Simulation summary

- Li2Al2Ta2O9 [P-3c1, No. 165]: r2SCAN E_f -3.00 eV/atom
- BiSiSe3 [R-3, No. 148]: r2SCAN+rVV10 E_f -0.48 eV/atom
- Hf2AlN MAX phase [P6_3/mmc, No. 194]: r2SCAN E_f -1.17 eV/atom
- Cs4ZnP2 [R-3m, No. 166]: HSE06 E_f -0.41 eV/atom
- BaCd2P2 [P-3m1, No. 164]: r2SCAN E_f -0.76 eV/atom
- PrOs4Si2 [Cmmm, No. 65]: r2SCAN E_f -0.50 eV/atom
- Ba2Ge4Te3Se7 [R32]: r2SCAN+rVV10 E_f -0.76 eV/atom
- CdGeTeO6 [P312, No. 149]: HSE06 E_f -1.30 eV/atom
- NiZn2Ga [P63/mmc]: r2SCAN E_f -0.23 eV/atom
- Ra3PbO [P6_3/mmc, No. 194]: r2SCAN+rVV10 E_f -1.42 eV/atom
- Sr2LaGeN [Pnma, No. 62]: r2SCAN E_f -0.95 eV/atom
- tetragonal palladous oxide: HSE06 E_f -0.55 eV/atom; vs experiment: formation enthalpy = -121.01 kJ/mol (298 K, impedance dispersion analysis)